silver thioarsenate (Ag3AsS4) [I-42m], substitutional Bi on the S site, 1 in 32 by PBEsol → substitutional energy 1.2 eV
Ta2Nb2CrN5 [I4mm] by PBEsol (remark: not the ground state) → polycrystalline transverse sound velocity 3.732 km/s, Debye temperature ΘD from the average sound velocity 572.5 K
ThIrSi3 [I4mm], (100) surface, 6.4 Å film by HSEsol → workfunction 4.2 eV
Ta2VFe3 [P63/mmc] by r2SCAN (remark: doubtful) → density of states N(E) averaged over approximately EF ± 0.4 eV 0.801 states/eV per atom, spin polarization around the Fermi energy 21.57 %, largest local magnetic moment (spin contribution) 2.316 μB